Task: estimate the ωB97M-V//ωB97X-D3(BJ) result for gaseous Zn(SiMe3)2 (name: bis(trimethylsilyl)zinc).
Answer: change in cation energy upon geometry optimization from the neutral structure -0.56 eV

Q: What does ωB97M-V//ωB97X-D3(BJ) give for gaseous GeCl3(OEt) (name: trichloro(ethoxy)germane) (remark: the ion is at best metastable)?
A: The change in cation energy upon geometry optimization from the neutral structure is -0.78 eV.

Q: What does ωB97M-V//ωB97X-D3(BJ) give for gaseous AuMe(PH3) (name: methyl(phosphine)gold)?
A: The change in cation energy upon geometry optimization from the neutral structure is -0.26 eV.

Q: What does ωB97M-V//ωB97X-D3(BJ) give for gaseous OsF4 (name: osmium tetrafluoride) (remark: a ground state's spin is unsure)?
A: The change in cation energy upon geometry optimization from the neutral structure is -0.42 eV and the energy change of the anion on relaxation from the neutral geometry is -0.10 eV.